First-principles data

## otherwise clean GaSb(110), reaction Cl* → Cl(g) (desorption of a radical) at a surface Ga atom, a neighbouring Sb bears nothing, 1.58 nm² cell
HSE06-D3(BJ)//r2SCAN+rVV10 results
remark: not checked against measurements; its electronic state is in doubt
energy of desorption: 2.79 eV

## extra Sr atom in PSG with P:Si = 1:8, q = +2, average of the lowest-energy sites of the cells
r2SCAN meta-GGA results
remark: this method missed its lab check; the glass is a bond-switching model
dNN of Sr: 2.38 Å

## wurtzite AlN (P63mc), Ga on Al's site next to Y on Al's site, charge +1, spin 1/2, about C1 symmetry, nucleus: Y with 5 N at 2.14 to 2.85 Å, part of the defect, 2.2 Å from the atom with the most spin
PBEsol on HSE06 geometries results
remark: the isotropic part lacks core polarization
isotropic HFCC of ⁸⁹Y: 9.62 MHz
⁸⁹Y dipolar hyperfine coupling constant T (A∥ = A_iso + 2T): -11.3 MHz

## GeSe2 with an amorphous structure, reaction Ge-Se + HF → Ge-F + H-Se of one molecule with one Ge-Se bond, site selected as typical, Ge–Se distance 2.38 Å, first shell of 4 Se for the attacked Ge and 2 Ge for the leaving Se, Ge–Se–Ge = 80°
rev-vdW-DF2 on r2SCAN+rVV10 geometries results
remark: not checked against measurements; a learned potential made the glass
ΔE(free molecule + empty glass → pre-reaction complex): -0.33 eV

## diamond (C), defect pair of a substitutional S atom and a lattice vacancy, spin magnetic moments of 0 and 1 μB in charge states 0 and -1, respectively
r2SCAN meta-GGA results
remark: such energies were too low in their lab check
vertical emission energy for recombination of a conduction band electron with the defect in charge state 0: 1.14 eV
optical ionization energy (vertical) for electron detrapping from charge -1: 1.53 eV
vertical transition energy for radiative hole capture, initial charge state -1: 2.83 eV
vertical optical transition energy for hole ionization at q = 0: 3.22 eV

## otherwise clean Si(001)-2×1, with one Ge atom in the nearest like top site that isn't bonded to the site, reaction SiH2Cl* → SiH2* + Cl* (decomposition of an adsorbed fragment; the group's Cl moves to a surface Si atom that is three or more bonds from its site, and its Si atom bonds to a surface Si atom that is two bonds from its site) at the two atoms of one dimer (Si-SiH2Cl and Si-Cl), 2.36 nm² cell
HSE06-D3(BJ)//r2SCAN+rVV10 results
remark: not checked against measurements; a state with two lone dangling bonds may have a lower, spin-polarized form; the reference surface relaxed to a lower form
energy of the products relative to the reactants: -0.47 eV

## B-Nb2O5 (C2/c, no. 15), vanadium incorporated on the Nb sublattice
HSE06 hybrid DFT results
remark: less sure for a partly filled d or f shell; the host's gap is unsure; this method missed its lab check
E(0/−1) - E_VBM: 2.38 eV
E_CBM - E(0/−1): 1.70 eV
E(−1/−2) - E_VBM: 3.18 eV
E_CBM - E(−1/−2): 0.90 eV

## reaction Cu(hfac)(vtms)(g) + 1/2 chd(g) → Cu(s) + Hhfac(g) + vtms(g) + 1/2 C6H6(g), Hhfac: hexafluoroacetylacetone (enol), chd: 1,3-cyclohexadiene, hfac: hexafluoroacetylacetonate, vtms: vinyltrimethylsilane, SiC5H12
ωB97M(2) with measured sublimation enthalpies results
remark: the same calculation in ωB97M-V missed its lab check
reaction enthalpy at 298 K: 0.26 eV

## amorphous indium gallium zinc oxide with an atomic ratio of In:Ga:Zn = 1:4:1, O atom (bonded to 3 Ga; to 1 In and 2 Ga without the defect; 3.26 Å from the defect) at an O vacancy holding one H (charge -1; as H on metal; the missing O was bonded to 1 In, 1 Ga and 1 Zn; nearest metals Ga at 1.7 Å, In at 2.0 Å, Zn at 2.2 Å, Ga at 3.2 Å and Ga at 3.7 Å)
r2SCAN meta-GGA results
remark: such values missed their lab check; a learned potential made the glass; metals trap two of the electrons, and in HSE06 such forms are almost never as stable as charge +1
C_Q(¹⁷O): 6.34 MHz
EFG asymmetry parameter η: 0.14

## tetragonal SrTiO3, Mn incorporated on the Ti sublattice, spin magnetic moments of 4 and 5 μB in charge states -1 and -2, respectively
r2SCAN meta-GGA results
remark: one charge would lose its carrier to a band; depends on the cell's size; may include a distortion of the host itself; such values missed their lab check
reorganisation energy λ for q = -1, starting at the q = -2 equilibrium geometry: 1.04 eV
S (q = -1, from the q = -2 geometry): 49
effective vibrational energy ħΩ of the charge -1 state along the -1/-2 configuration coordinate: 16 meV
effective vibrational energy ħΩ of the charge -2 state along the -1/-2 configuration coordinate: 16 meV
emission FWHM at 0 K for hole capture in charge state -2: 0.46 eV

## a regular Hf-O bond near the interface of orthorhombic Hf0.5Zr0.5O2(100) on amorphous SiO2, 0.2 Å into the orthorhombic Hf0.5Zr0.5O2 from interface 1, total charge 0, reaction: among the atoms of Hf-O + HF, a step that breaks Zr-O, Hf-O, Hf-O, Hf-O, Si-O and F-H and forms Zr-O, Hf-O, Hf-O, Si-F and O-H
r2SCAN+rVV10 results
remark: one path at one site in one model; an end point may not be fully relaxed; the path dips below its end; not checked against measurements
FS energy referenced to the separated reactants, neutral site and gas-phase HF: -0.62 eV

## a free-standing (111) film of 6 cation layers cut from monoclinic (P21/c) Hf0.5Zr0.5O2, Hf and Zr in alternate planes, bare, doped with 2 Gd for Hf and 1 O vacancy per 49 Å² cell, dopants in the second cation layer
one-shot HSE06 on r2SCAN+rVV10 orbitals and geometries results
remark: not checked against measurements
dopant formation energy with bixbyite Gd2O3 as source and monoclinic HfO2 as sink: 0.029 eV per Gd

## 2H-MoSe2, Cd incorporated on the Mo sublattice
DD-RSH-CAM results
distance between Cd and its nearest neighbor Se in the +1 charge state: 2.69 Å
off-centre displacement of the Cd atom at charge +1: 0.18 Å
distance between Cd and its nearest neighbor Se in the 0 charge state: 2.70 Å
off-centre displacement of the Cd atom at charge 0: 0.17 Å
distance between Cd and its nearest neighbor Se in the -1 charge state: 2.69 Å
off-centre displacement of the Cd atom at charge -1: 0.09 Å

## a free-standing (110) film of 6 cation layers cut from rutile (P42/mnm) TiO2, 2×1 cell, bare, doped with 1 Zr for Ti per 38 Å² cell, dopants in the outermost cation layer
LDA on r2SCAN+rVV10 geometries results
remark: not checked against measurements
solution energy (taking up monoclinic ZrO2 and giving off rutile TiO2): 0.636 eV per Zr
vacuum-level step change ΔΔE_vac (doped minus undoped, dopant side minus opposite side): -0.32 eV

## RhSi (Pnma, no. 62), Mn incorporated on the Rh sublattice, chemical potentials bounded by the elemental phases or spontaneous vacancy formation, competing compounds not considered
RPBE on r2SCAN geometries results
remark: not checked against measurements
Mn impurity formation energy in the Rh-rich limit, referenced to bulk Mn: 1.13 eV
Mn impurity formation energy in the Si-rich limit, referenced to bulk Mn: -0.45 eV

## amorphous In-Ga-Zn oxide (In:Ga:Zn = 1:1:2), O atom (bonded to 1 Ga and 3 Zn at 1.88 to 2.08 Å), defect-free, quenched sample 8
HSE06 on r2SCAN geometries results
remark: such values missed their lab check; a learned potential made the glass
C_Q(¹⁷O): -4.41 MHz

## beta-Ga2O3, defect pair of F incorporated on the O sublattice and Zn incorporated on the Ga sublattice, charge +1, spin 1/2, on the Ga site with 4 O at a mean 1.84 Å and the O site with 3 Ga at a mean 1.91 Å, about C1 symmetry, nucleus: Ga with 4 O at 1.82 to 1.88 Å, 3.21 Å from the atom with the most spin
PBEsol on HSE06 geometries results
remark: the isotropic part lacks core polarization
gallium-69 contact hyperfine constant: -29.9 MHz
anisotropic part (A∥ − a_iso)/2 of the ⁶⁹Ga hyperfine interaction: 0.82 MHz

## amorphous In-Ga-Zn oxide (In:Ga:Zn = 3:2:1), O atom (bonded to 2 In and 1 Ga; 3.64 Å from the defect) at interstitial H (charge -1; as H on metal; nearest metals Zn at 1.6 Å, In at 1.9 Å, In at 2.8 Å, Ga at 3.1 Å and In at 3.4 Å)
r2SCAN meta-GGA results
remark: not checked against measurements; a learned potential made the glass; usually not the lowest form at this charge; includes a lasting rearrangement of the glass; without the cell's charged background, about 0.2 eV higher per unit of positive charge; with the core hole its sign may differ
initial-state O 1s core-level shift (CLS) from the mean O binding energy in the defect-free film: 0.01 eV
initial-state chemical shift of the O 1s XPS binding energy from the same atom's defect-free value: -0.04 eV

## second intermediate in the aqueous cleavage of the Sn-O bond of Sn(OH)3-OIn(OH)2(H2O) (a cluster model of an oxide of In, Ga, Zn or Sn, such as IGZO or ITO) by H3PO4, 3 further explicit waters, etchant at 1 mol/L, a path on which the metal first binds the new group; at this point: with the bond whole and a new group other than water on the metal
B3LYP-D4/C-PCM results
length of the Sn–O bond to the leaving group: 2.412 Å

## amorphous gallium zinc oxide with an atomic Ga:Zn ratio of 2:1, undefected
LAK on r2SCAN geometries results
remark: such values missed their lab check; a learned potential made the glass
per-sample mean magnitude of the ¹⁷O nuclear quadrupole coupling constant C_Q, averaged across 8 quenched samples: 4.46 MHz
average magnitude of the ¹⁷O quadrupole coupling constant C_Q, lowest of 8 melt-quenched structures: 4.33 MHz
highest per-sample mean magnitude of the ¹⁷O nuclear quadrupole coupling constant C_Q across 8 quenched samples: 4.57 MHz
1σ scatter of the mean absolute C_Q = e²qQ/h of ¹⁷O over 8 quenched samples: 0.07 MHz
mean size of the quadrupole coupling C_Q of ⁶⁷Zn, mean over 8 quenched samples: 24.0 MHz
mean size of the quadrupole coupling C_Q of ⁶⁷Zn, lowest of 8 quenched samples: 20.0 MHz

## hydroxylated (101) face of α-cristobalite SiO2 with 4.9 OH nm⁻² present as single silanols, band of the Hf-O stretch of OH bonded to Hf and O (mixed with the skeletal bend at O bonded to Hf and O; one mode per cell) at the reacting site after the step O-HfCl3* + H2O2 → O-HfCl2(OOH)* + HCl (earlier: HfCl4 binds at O-H and loses Cl as HCl), 1.6 nm² supercell
rev-vdW-DF2 results
remark: not checked against measurements; the product may have lower forms; less sure, as it couples to atoms that were held
IR intensity per cell with the field normal to the surface: 1.7 km/mol

## the reaction Ru(dmpd)2* → Ru(dmpd)* + dmpd* on Ru(0001) precovered with 5.0 O per nm², 1.59 nm² cell, dmpd: 2,4-dimethylpentadienyl
RPBE//rev-vdW-DF2 results
remark: any barrier to entering the layer is left out; DFT didn't follow the whole path
apparent activation energy relative to the gas-phase reactant: 2.33 eV

## the aqueous cleavage of the Hf-O bond of Hf(OH)F2-OHf(OH)3 (a cluster model of HfO2) by H2O2 (keeping its O-O bond), 3 further explicit waters, etchant at 1 mol/L, a path on which the metal first binds the new group
ωB97M-V/C-PCM//B3LYP-D4 results
remark: this method missed its lab check; the metal has fewer neighbors than in many solids, so may react far more easily than its film; the metal may hold too few waters; ωB97M-V's barriers on metals are below measured ones; forms with a further bridge, which can be much lower, were left out
Gibbs free energy barrier at 25 °C (largest rise from the reactants or any preceding minimum): 74.2 kJ/mol
log10 of the per-bond transition state theory rate in s⁻¹ at 25 °C in 1 M etchant: -0.2

## a-Si:H with C_H = 10 at.% (simulation cell: H12Si108), reaction Si-Si + HBr → Si-Br + H-Si of one molecule with one Si-Si bond, representative 2.29 Å Si–Si bond, attacked Si with 1 H + 3 Si neighbours, leaving Si with 4 Si at 103°, 113°, 123° to the bond
rev-vdW-DF2 on r2SCAN+rVV10 geometries results
remark: the same calculation in r2SCAN+rVV10 missed its lab check on reaction energies; a learned potential made the glass; other bonds change too; some cells of the glass have a lower form; the attacked bond doesn't fully break
energy of the product minus that of the free molecule plus the empty glass: 0.65 eV

## rhombohedral LaAlO3 (R-3c, no. 167), defect pair of the H interstitial and the H interstitial, charge 0, Ci symmetry, atom: one of the defect's two H, with 1 H and 2 La as neighbours
r2SCAN meta-GGA results
ωE (stiffest axis, all other atoms clamped): 2847 cm^-1
ν̃_E (intermediate-stiffness axis, all other atoms fixed): 1591 cm^-1
single-atom vibrational frequency in the softest direction with all other atoms frozen: 836 cm^-1

## H-transfer step from adsorbed BH2F to the Rh(100) surface, BH2F* → BHF* + H*
r2SCAN+rVV10//rev-vdW-DF2 results
remark: the same calculation in rev-vdW-DF2 missed its lab check; no saddle, as the path falls straight to the products; further bonds break past the saddle
E_max(proposed path) − E(adsorbed reactant): 0.00 eV
apparent activation energy along the proposed path, relative to the reactant in the gas phase: -0.14 eV

## amorphous In-Zn oxide (In:Zn = 1:2), O atom (bonded to 3 In and 1 Zn; 2.76 Å from the defect) at interstitial H (charge -1; as H on metal; nearest metals Zn at 1.6 Å, Zn at 1.8 Å, Zn at 2.5 Å, In at 2.9 Å and Zn at 3.3 Å)
HSE06 on r2SCAN geometries results
remark: such values missed their lab check; a learned potential made the glass; usually not the lowest form at this charge
C_Q(¹⁷O): -2.34 MHz

## Ga-N bond oxidation in an aqueous medium with Br2 as the oxidizing agent (GaN represented by a GaCl2(H2O)-NH2 cluster), 1 M etchant, +3 explicit H2O, multi-step oxidation
ωB97M-V/SMD//B3LYP-D4 results
remark: this method missed its lab check; a lower path may exist; rough, as its top isn't a saddle; the metal has fewer neighbors than in many solids, so may react far more easily than its film; the metal may hold too few waters; ωB97M-V's barriers on metals are below measured ones
contribution of the gas-phase electronic energy to Δ‡G at T = 25 °C: -42.1 kJ/mol
continuum solvation component of the Gibbs free energy barrier at 25 °C: 83.0 kJ/mol
zero-point correction to the Gibbs free energy barrier at 25 °C: -4.0 kJ/mol
thermal contribution to the activation enthalpy (excluding zero-point energy) at 25 °C: 2.8 kJ/mol
entropic contribution (−TΔS‡) to the Gibbs free energy of activation at 25 °C: 47.6 kJ/mol

## 4H-SiC (P6_3mc, no. 186), Ru incorporated on the Si sublattice, Si_h site, net magnetic moment 0 μB when the charge is 0 and 1 μB when it is -1
HISS results
remark: such values missed their lab check
vertical emission energy for recombination of a conduction band electron with the defect in charge state 0: 0.36 eV
optical ionization energy (vertical) for electron detrapping from charge -1: 1.03 eV
vertical transition energy for radiative hole capture, initial charge state -1: 2.65 eV
vertical optical transition energy for hole ionization at q = 0: 3.33 eV

## gas-phase ion-pair formation e⁻ + Ru(vtms)(CO)4 → Ru(vtms)(CO)3⁻ (rearranged) + CO⁺ + e⁻, vtms: vinyltrimethylsilane
B2GP-PLYP-D3(BJ)//ωB97X-D3(BJ) results
remark: not checked against measurements
thermodynamic threshold energy at 0 K: 13.52 eV

## Na2Si2O5 with an amorphous structure, reaction Si-O + HF → Si-F + H-O of one molecule with one Si-O bond, site selected as typical, Si–O distance 1.61 Å, first shell of 4 O for the attacked Si and 2 Si for the leaving O, Si–O–Si = 162°
rev-vdW-DF2 on r2SCAN+rVV10 geometries results
remark: not checked against measurements; a learned potential made the glass; other bonds change too; the search is unsure in glasses with a metal
ΔE(free molecule + empty glass → pre-reaction complex): 0.05 eV

## antiparallel CdI2-type PbCl2 bilayer sliding from AbC AcB to AbC BaC stacking, stacking notation starts at the bottom, capitals mark anions
DFT-LDA results
remark: not checked against measurements
shear domain wall energy (Frenkel-Kontorova model): 0.462 eV/nm
tensile domain wall energy (Frenkel-Kontorova model): 0.754 eV/nm
tensile DW width (FK model): 2.88 nm